DFT results

crystal	case	theory	remark	result
gas-phase reaction ScCp2(SH) → ScCp2 + SH	-	r2SCAN-D4//PBE0-D3(BJ)	not checked against measurements	bond dissociation enthalpy at 298 K 376.8 kJ/mol
gas-phase reaction SiCl3(NHEt) → SiCl3 + NHEt	-	ωB97M(2)//PBE0-D3(BJ)	not checked against measurements	bond dissociation enthalpy at 298 K 442.8 kJ/mol
gas-phase reaction Hf(NMe2)3(OPh) → Hf(NMe2)3 + OPh	-	ωB97M-V//PBE0-D3(BJ)	not checked against measurements	bond dissociation enthalpy at 298 K 450.1 kJ/mol; Gibbs energy of reaction at 298 K and 1 bar 399 kJ/mol; Gibbs energy of reaction at 500 K and 1 bar 361 kJ/mol; Gibbs energy of reaction at 700 K and 1 bar 323 kJ/mol
the gas-phase reaction Mo(NtBu)2(OH)2 → Mo(NtBu)2(OH) + OH	-	ωB97M-V//PBE0-D3(BJ)	not checked against measurements	bond dissociation enthalpy at 298 K 419.3 kJ/mol; Gibbs energy of reaction at 298 K and 1 bar 367 kJ/mol; Gibbs energy of reaction at 500 K and 1 bar 332 kJ/mol; Gibbs energy of reaction at 700 K and 1 bar 298 kJ/mol
the gas-phase reaction AlCpCl2 → AlCpCl + Cl	-	ωB97M(2)//PBE0-D3(BJ)	not checked against measurements	bond dissociation enthalpy at 298 K 471.5 kJ/mol
gas-phase reaction BCl2(acac) → BCl(acac) + Cl	acac: acetylacetonato	r2SCAN-D4//PBE0-D3(BJ)	not checked against measurements	bond dissociation enthalpy at 298 K 320.7 kJ/mol
the gas-phase reaction Si(vinyl)(OMe)3 → Si(OMe)3 + vinyl	-	ωB97M-V//PBE0-D3(BJ)	not checked against measurements	bond dissociation enthalpy at 298 K 445.7 kJ/mol; Gibbs energy of reaction at 298 K and 1 bar 391 kJ/mol; Gibbs energy of reaction at 500 K and 1 bar 354 kJ/mol; Gibbs energy of reaction at 700 K and 1 bar 317 kJ/mol
gas-phase reaction BCl3(PMe3) → BCl3 + PMe3	-	r2SCAN-D4//PBE0-D3(BJ)	this method missed its lab check	bond dissociation enthalpy at 298 K 126.5 kJ/mol
gas-phase reaction InMe3(NHMe2) → InMe3 + HNMe2	-	ωB97M-V//PBE0-D3(BJ)	this method missed its lab check	bond dissociation enthalpy at 298 K 78.3 kJ/mol; Gibbs energy of reaction at 298 K and 1 bar 30 kJ/mol; Gibbs energy of reaction at 500 K and 1 bar -3 kJ/mol; Gibbs energy of reaction at 700 K and 1 bar -36 kJ/mol
gas-phase reaction ZnEt2(NHMe2) → ZnEt2 + HNMe2	-	CCSD(T)//PBE0-D3(BJ)	not checked against measurements	bond dissociation enthalpy at 298 K 49.5 kJ/mol
gas-phase reaction MnCp(C2Me2)(CO)2 → MnCp(CO)2 + butyne	C2Me2: 2-butyne, butyne: 2-butyne	r2SCAN-D4//PBE0-D3(BJ)	this method missed its lab check; a ground state's spin is unsure	bond dissociation enthalpy at 298 K 140.6 kJ/mol
gas-phase reaction ZnCl(NH2) → Zn(NH2) + Cl	-	r2SCAN-D4//PBE0-D3(BJ)	-	bond dissociation enthalpy at 298 K 444.3 kJ/mol
gas-phase reaction Hf(NMe2)3(hfac) → Hf(NMe2)3 + hfac	hfac: hexafluoroacetylacetonato	ωB97M(2)//PBE0-D3(BJ)	not checked against measurements	bond dissociation enthalpy at 298 K 561.2 kJ/mol
gas-phase reaction ScCl2(NEtMe) → ScCl2 + NEtMe	-	ωB97M(2)//PBE0-D3(BJ)	not checked against measurements	bond dissociation enthalpy at 298 K 376.1 kJ/mol
gas-phase reaction MoF5(OMe) → MoF5 + OMe	-	ωB97M(2)//PBE0-D3(BJ)	not checked against measurements	bond dissociation enthalpy at 298 K 272.6 kJ/mol
the gas-phase reaction PbCl2 → PbCl + Cl	-	ωB97M(2)//PBE0-D3(BJ)	spin-orbit coupling is treated only roughly	bond dissociation enthalpy at 298 K 323.6 kJ/mol
the gas-phase reaction GeMe3(NHEt) → GeMe3 + NHEt	-	r2SCAN-D4//PBE0-D3(BJ)	not checked against measurements	bond dissociation enthalpy at 298 K 314.4 kJ/mol
gas-phase reaction GaH2(OH) → GaH(OH) + H	-	CCSD(T)//PBE0-D3(BJ)	not checked against measurements	bond dissociation enthalpy at 298 K 336.4 kJ/mol
the gas-phase reaction AlEt3(C2H4) → AlEt3 + C2H4	-	ωB97M-V//PBE0-D3(BJ)	this method missed its lab check; a ligand is only loosely held	bond dissociation enthalpy at 298 K 36.3 kJ/mol; Gibbs energy of reaction at 298 K and 1 bar -7 kJ/mol; Gibbs energy of reaction at 500 K and 1 bar -37 kJ/mol; Gibbs energy of reaction at 700 K and 1 bar -65 kJ/mol
gas-phase reaction MnEt(CO)5 → Mn(CO)5 + Et	-	ωB97M(2)//PBE0-D3(BJ)	-	bond dissociation enthalpy at 298 K 198.8 kJ/mol
the gas-phase reaction RhCp(C2Me2)(CO) → RhCp(CO) + butyne	C2Me2: 2-butyne, butyne: 2-butyne	ωB97M-V//PBE0-D3(BJ)	not checked against measurements; a ground state's spin is unsure	bond dissociation enthalpy at 298 K 172.2 kJ/mol; Gibbs energy of reaction at 298 K and 1 bar 121 kJ/mol; Gibbs energy of reaction at 500 K and 1 bar 86 kJ/mol; Gibbs energy of reaction at 700 K and 1 bar 51 kJ/mol
gas-phase reaction Rh(iPr-amd)(chd) → Rh(chd) + iPr-amd	chd: 1,3-cyclohexadiene, iPr-amd: N,N'-diisopropylacetamidinato	PBE0-D3(BJ)	not checked against measurements; a structure keeps a stray imaginary mode	bond dissociation enthalpy at 298 K 404.9 kJ/mol; reaction entropy at 298 K and 1 bar 216 J/(mol K)
gas-phase reaction Fe(PF3)5 → Fe(PF3)4 + PF3	-	ωB97M-V//PBE0-D3(BJ)	this method missed its lab check	bond dissociation enthalpy at 298 K 153.0 kJ/mol; Gibbs energy of reaction at 298 K and 1 bar 86 kJ/mol; Gibbs energy of reaction at 500 K and 1 bar 41 kJ/mol; Gibbs energy of reaction at 700 K and 1 bar -3 kJ/mol
gas-phase reaction Y(guan)3 → Y(guan)2 + guan	guan: N,N'-diisopropyl-2-dimethylamidoguanidinato	r2SCAN-D4//PBE0-D3(BJ)	not checked against measurements; the functionals disagree widely	bond dissociation enthalpy at 298 K 462.8 kJ/mol
gas-phase reaction As(vinyl)Cl2 → AsCl2 + vinyl	-	ωB97M(2)//PBE0-D3(BJ)	not checked against measurements	bond dissociation enthalpy at 298 K 301.9 kJ/mol
gas-phase reaction CoCl → Co + Cl	-	CCSD(T)//PBE0-D3(BJ)	a large T1 diagnostic	bond dissociation enthalpy at 298 K 317.6 kJ/mol
gas-phase reaction CuBr2 → CuBr + Br	-	ωB97M(2)//PBE0-D3(BJ)	-	bond dissociation enthalpy at 298 K 197.0 kJ/mol
the gas-phase reaction Cu(hfac)(thf) → Cu(hfac) + THF	hfac: hexafluoroacetylacetonato, thf: tetrahydrofuran	ωB97M-V//PBE0-D3(BJ)	this method missed its lab check	bond dissociation enthalpy at 298 K 103.8 kJ/mol; Gibbs energy of reaction at 298 K and 1 bar 58 kJ/mol; Gibbs energy of reaction at 500 K and 1 bar 24 kJ/mol; Gibbs energy of reaction at 700 K and 1 bar -10 kJ/mol
gas-phase reaction GaF3(NH3) → GaF3 + NH3	-	PBE0-D3(BJ)	this method missed its lab check	bond dissociation enthalpy at 298 K 151.4 kJ/mol; reaction entropy at 298 K and 1 bar 134 J/(mol K)
the gas-phase reaction IrCl(CO)2 → IrCl(CO) + CO	-	r2SCAN-D4//PBE0-D3(BJ)	not checked against measurements; spin-orbit coupling is treated only roughly	bond dissociation enthalpy at 298 K 287.4 kJ/mol
gas-phase reaction SiH3(OEt) → SiH3 + OEt	-	PBE0-D3(BJ)	not checked against measurements	bond dissociation enthalpy at 298 K 429.6 kJ/mol; reaction entropy at 298 K and 1 bar 172 J/(mol K)
gas-phase reaction Mo(NEtMe)5 → Mo(NEtMe)4 + NEtMe	-	r2SCAN-D4//PBE0-D3(BJ)	not checked against measurements	bond dissociation enthalpy at 298 K 133.6 kJ/mol